| formula | symmetry | method | remark | magnetization M [μB/atom] |
|---|---|---|---|---|
| FeInMoO₆ | P2₁ | hybrid DFT (HSE06) | - | 0.00 |
| PrZn₃MnN₄ | P4̄2m | DFT (r2SCAN) | 4f moments left out | 0.44 |
| WRe₂Os₂C | P6̄m2 | DFT (r2SCAN) | - | 0.00 |
| Sr₅CoP₄ | P1̄ | DFT (r2SCAN) | the magnetic order is undecided | 0.08 |